Calculated properties

formula, space group, method, "abs. cross section per particle volume (small sphere in water, 400–700 nm) [μm²/μm³]", "abs. cross section per particle volume (small sphere in water, 700–1350 nm) [μm²/μm³]"
As2 Pd4 Y1, Cmmm, DFT (r2SCAN), 19, 6.2